Simulation summary

r2SCAN run on K2Nb2Si3O12 [C2/c] finished: net magnetic moment μ = 0.0 μB per atom
r2SCAN run on Mo3Al2Si4 [C2] finished: E_form = -0.4 eV/atom
r²SCAN+rVV10 run on ZnB2O4 [Ibam] finished: net magnetic moment μ = 0.0 μB per atom
r²SCAN+rVV10, from the optical spectrum run on Cs3Te2Cl2 [I4/mmm] finished: Drude plasma frequency = 4.47 eV
r2SCAN run on Mn2FeH2 [I4/mmm] finished: E_form = 0.1 eV/atom
a calculation of effective masses (r²SCAN on HSE06+D3's structure, without spin-orbit coupling) run on WMo2Te6 [Cm] finished: ⟨mh*⟩ = 1.55 m0, DOS effective mass of electrons mde = 1.47 m0, m*e along the lightest axis = 0.39 m0, heaviest principal electron mass = 0.50 m0, CB to CB+1 separation ΔE at the CBM k-point = 0.68 eV, valence-band DOS effective mass = 2.13 m0
derived from a switching path (energies and Berry phases in r²SCAN+rVV10) run on K2NbOBr5 [Imm2] finished: ratio of the ideal switching field to the depolarizing field P/ε0 = 5.63 %, polar well depth as a percentage of the barrier height = 100 %
Boltzmann equation in PET-MAD, on a structure that the potential relaxed and DFT didn't run on Na2Bi3In3O12 [R3], temperature: 300 finished: wave-like tunneling fraction of κL at 300 K from the Boltzmann transport equation with a machine learning potential = 19 %, 4-phonon scattering normalised by total scattering for heat-transporting modes at 300 K (phonon Boltzmann equation, MLFF) = 10 %, cutoff MFP giving half of the total lattice thermal conductivity at 300 K by the BTE with a machine-learned force field = 41.7 nm
PET-OMAD, anharmonic (SCPH) (on a structure that the potential relaxed and DFT didn't) run on SnGeTe2 [R-3m], temperature: 300 finished: lowest static mode wavenumber in the superlattice at 300 K from SCPH using a machine-learned force field = 31 cm-1, static-limit frequency of the lowest-lying mode that doubles the unit cell, from SCPH at 300 K with a machine-learned force field = 37 cm-1, static-limit frequency of the softest q = 0 optical phonon (if polar) at 300 K from SCPH with a machine-learned force field = 39 cm-1, σ^A(300 K) from SCPH using an ML potential = 0.35, MLIP-based SCPH lattice vibrational free energy at 300 K = -70.6 meV/atom
r²SCAN, of the electrons alone, at long wavelengths run on ZrO2 (zirconium(IV) oxide) [P-43m] finished: refractive index = 2.275, birefringence = 0.000 [experiment: ZrO2 (baddeleyite, P21/c): size of the birefringence 0.07 (single crystal, at 589 nm); ZrO2 (phase not stated): refractive index 2.1 (at 633 nm)]
r2SCAN run on LiZr5Sb3 [P63/mcm] finished: net magnetic moment μ = 0.0 μB per atom
r²SCAN+rVV10 run on Cs4Te2Cl3 [I4/mmm] finished: E_form = -1.8 eV/atom
r²SCAN+D4 run on BiBr3 (bismuth(III) bromide) [Cmcm] finished: DOS effective mass of electrons mde = 2.00 m0, minimum energy separation to the next conduction band for states near the CBM = 0.00 eV, m*e along the lightest axis = 0.11 m0, heaviest principal electron mass = 23.45 m0, CB to CB+1 separation ΔE at the CBM k-point = 0.17 eV, valence-band DOS effective mass = 1.77 m0
r²SCAN+D4 run on BiZnAsBr2 [Pm] finished: E_form = -0.6 eV/atom
r²SCAN+rVV10 run on VSbO4 (vanadium antimonate) [Cc] (remark: without LO-TO splitting) finished: highest optical phonon frequency at Γ = 934 cm-1
time-dependent LDA run on RuRhSi2 [P21] finished: TDDFT principal electron energy-loss peak position = 23.8 eV
r2SCAN run on Zr2Ga [P63/mmc] finished: density = 7.00 g cm⁻³, energy relative to the most stable decomposition products = 39 meV/atom, cohesive energy = 5.23 eV/atom, DOS(EF) = 0.92 per eV per atom
r2SCAN run on SrCaSi2P4 [I-4] finished: E_form = -0.8 eV/atom
r²SCAN with the coupling to phonons run on MgAlB4 [P6/mmm] finished: linear specific heat coefficient at the r2SCAN level = 1.88 mJ/(mol K²)
r2SCAN run on Li4Sr3Mg13P4 [P4/nmm] finished: hyperbolic bandwidth = 0.02 eV, C*ab = 19, L* = 87, CIELAB red–green component = -2, CIELAB b* = 19, minimum principal-axis plasma energy ħω_p,min = 0.00 eV
r²SCAN+rVV10 run on KCu4As [Cmcm] finished: flat-surface solar absorptance = 50 %, localized surface plasmon resonance quality factor −ε1/ε2 at 633 nm = 0.04, 633 nm reflectivity = 49 %
HSE06 run on Mg2ZnAsP [P2/m] finished: calculated band gap = 1.0 eV
r2SCAN run on BeHfF6 [P1] (remark: without LO-TO splitting) finished: highest optical phonon frequency at Γ = 805 cm-1
r2SCAN run on CsGaO2 [C2/c] finished: cell volume per atom = 22 Å³/atom
r²SCAN, from the Fermi surface run on WMnP2 [P63/mmc] finished: average plasma frequency ωp = 3.00 eV
PBEsol run on Li2TiZn3 [P4/mmm] finished: ω_log = 16.0 meV, clean-limit London penetration depth = 44 nm, superconducting coherence length in the clean limit = 1102 nm, electron–phonon coupling constant times mean square phonon energy = 207 meV²
r2SCAN run on Li4Ge5O12 [C2/c] finished: density = 4.79 g cm⁻³, energy relative to the most stable decomposition products = 5 meV/atom, cohesive energy = 4.84 eV/atom
HSE06 run on Ba2BiI [R-3m] finished: calculated smallest direct band-gap energy Eg,dir = 1.48 eV
r²SCAN+D4 run on N4O9 [Amm2] finished: E_form = -0.1 eV/atom
r²SCAN+rVV10 run on Cs2Br3Cl3 [Pmc21] finished: pressure dependence of the mean index of refraction d⟨n⟩/dP = 58.11 10⁻³ per GPa, maximum stress-optic constant C = 140 per TPa, maximum acousto-optic figure of merit M2 for longitudinal waves = 165.7 10⁻¹⁵ s³/kg, maximum Brillouin figure of merit n⁷p²/(ρv) = 1801.1 10⁻⁹ m² s/kg
r2SCAN run on Nd2Ti2O7 (neodymium dititanate) [P21] finished: total (electronic + ionic) dielectric constant = 37 [experiment: static permittivity 36 (ceramic, microwave)]
r2SCAN run on ZrAgSn [P63mc] finished: E_form = -0.3 eV/atom